According to r2SCAN meta-GGA, ZrRuFeSi (F-43m) has a volume of 13.9 Å³ per atom.